Calculations on the second intermediate in the cleavage of the Ge–Si bond of the SiGe cluster model Ge(GeH3)2(OH)-SiH3 by OH⁻ in aqueous solution (3 further explicit waters, etchant at 1 mol/L, associative path; at this point: with the bond broken and a new group on the center) with B3LYP-D4/C-PCM yield a Ge–Si_LG distance (LG: leaving group) of 4.232 angstrom.

With B3LYP-D4/C-PCM, we obtain for the second intermediate in the aqueous cleavage of the Ge-Si bond of GeH(GeH3)(SiH3)-SiH3 (a cluster model of SiGe) by F⁻ (3 further explicit waters, etchant at 1 mol/L, direct path with no adduct; at this point: with the bond broken and a new group on the center) a Ge–Si_LG distance (LG: leaving group) of 4.357 angstrom.

Calculations on the second transition state of Ge-Si bond breaking during aqueous etching of SiGe with HF (modeled by the GeH(OH)2-SiH3 cluster) (3 further explicit waters, etchant at 1 mol/L, associative path; at this point: Ge-Si breaks) with B3LYP-D4/C-PCM yield a Ge–Si_LG distance (LG: leaving group) of 3.499 angstrom and a magnitude of the imaginary vibrational frequency of 68 cm⁻¹.

Calculations on the second transition state in the aqueous oxidation of the Ge-Si bond of Ge(SiH3)2F-SiH3 (a cluster model of SiGe) by HO2⁻ (3 further explicit waters, etchant at 1 mol/L, multistep oxidation; at this point: Ge-Si breaks) with B3LYP-D4/C-PCM yield a Ge–Si_LG distance (LG: leaving group) of 2.547 angstrom and a magnitude of the imaginary vibrational frequency of 127 cm⁻¹.

With B3LYP-D4/C-PCM, we obtain for the second transition state in the aqueous cleavage of the Ge-Si bond of GeH2(SiH3)-SiH3 (a cluster model of SiGe) by HO2⁻ (keeping its O-O bond) (3 further explicit waters, etchant at 1 mol/L, direct path with no adduct; at this point: H transfer) a Ge–Si_LG distance (LG: leaving group) of 4.616 angstrom and a magnitude of the imaginary vibrational frequency of 969 cm⁻¹.

With B3LYP-D4/C-PCM, we obtain for the transition state in the aqueous oxidation of the Ge-Si bond of GeH(GeH3)(SiH3)-SiH3 (a cluster model of SiGe) by peracetic acid (3 further explicit waters, etchant at 1 mol/L, one-step oxidation; at this point: Ge-O forms, Si-O forms, Ge-Si breaks, O-O breaks and H transfer) a Ge–Si_LG distance (LG: leaving group) of 2.500 angstrom, a magnitude of the imaginary vibrational frequency of 480 cm⁻¹, a bond-forming Ge–O distance of 2.680 angstrom and an angle between the incoming and leaving groups at the reaction center of 42 degrees.

Calculations on the second transition state in the aqueous cleavage of the Ge-Si bond of Ge(SiH3)(OH)2-SiH3 (a cluster model of SiGe) by two HF (3 further explicit waters, etchant at 1 mol/L, its parts already together, direct path with no adduct; at this point: 2 H transfers) with B3LYP-D4/C-PCM yield a Ge–Si_LG distance (LG: leaving group) of 4.180 angstrom and a magnitude of the imaginary vibrational frequency of 794 cm⁻¹.

Calculations on the third transition state in the aqueous oxidation of the Ge-Si bond of Ge(OSiH3)2(SiH3)-SiH3 (a cluster model of SiGe under its native oxide) by HO2⁻ (3 further explicit waters, etchant at 1 mol/L, multistep oxidation; at this point: Ge-O forms, O-O breaks and H transfer) with B3LYP-D4/C-PCM yield a Ge–Si_LG distance (LG: leaving group) of 2.979 angstrom, a magnitude of the imaginary vibrational frequency of 266 cm⁻¹, a bond-forming Ge–O distance of 2.555 angstrom and an angle between the incoming and leaving groups at the reaction center of 35 degrees.